Within r2SCAN, SrCa3Cu4N4 (Imm2) is found to have a magnetic moment of 0.00 μ_B/atom. BiSe<sub>2</sub> (#12) was studied in optB86b-vdW, where its magnetic moment equals 0.00 μ_B/atom. Within HSEsol, RbKNaTlF6 (P-1) is found to have a magnetic moment of 0.00 μ_B/atom. Within r2SCAN, Hg<sub>2</sub>AuPt (#139) is found to have a magnetic moment of 0.00 μ_B/atom. Within HSE06, ZrGa<sub>2</sub>LaCa<sub>2</sub>Si<sub>2</sub>BO<sub>14</sub> (#5) is found to have a magnetic moment of 0.00 μ_B/atom. Within r2SCAN, BiIn<sub>3</sub>B<sub>4</sub>O<sub>12</sub> (#167) is found to have a magnetic moment of 0.00 μ_B/atom. FeRhSn (F-43m) was studied in r2SCAN, where its magnetic moment equals 1.01 μ_B/atom. Dy$_2$NiSn$_6$ (Fm-3m) was studied in r2SCAN (remark: 4f moments left out), where its magnetic moment equals 0.00 μ_B/atom.